Computed values

| formula | symmetry | theory | remark | result |
|---|---|---|---|---|
| manganese selenide | No. 225 | r2SCAN | not the ground state | G_H 39.18 GPa; VRH Young's modulus 99.28 GPa; single-crystal elastic constant C11 124.6 GPa; single-crystal elastic constant C12 44.17 GPa; single-crystal elastic constant C44 38.52 GPa; highest spin magnetic moment among all atomic sites 4.530 μ_B |
| lead lanthanum copper oxide PbLa2Cu2O6 | No. 139 | SevenNet-0 (machine-learned potential) | - | G_H 35.74 GPa; VRH Young's modulus 98.11 GPa; single-crystal elastic constant C11 216.6 GPa; single-crystal elastic constant C12 87.37 GPa; single-crystal elastic constant C13 86.91 GPa; single-crystal elastic constant C33 199.6 GPa |